Mn5Ir [Cmmm, no. 65]
functional: r2SCAN
remark: the magnetic order is undecided
highest magnetic moment on any atom: 3.83 μB
J_s: 0.42 T
absolute value of the spin polarization at E_F: 15 %
FM stabilisation energy against the most favourable competing order: -293 meV per magnetic atom

Y7CuI12 [R-3, no. 148]
functional: r2SCAN+rVV10
remark: the magnetic order is undecided
highest magnetic moment on any atom: 0.14 μB
J_s: 0.01 T
absolute value of the spin polarization at E_F: 8 %

VTeSe [P3m1]
functional: r2SCAN+rVV10
remark: the magnetic order is undecided
highest magnetic moment on any atom: 1.40 μB
J_s: 0.21 T
absolute value of the spin polarization at E_F: 79 %
FM stabilisation energy against the most favourable competing order: 0.0 meV per magnetic atom

In2V2O7 [C2/m, no. 12]
functional: r2SCAN+rVV10
highest magnetic moment on any atom: 0.76 μB
J_s: 0.00 T
FM stabilisation energy against the most favourable competing order: -1 meV per magnetic atom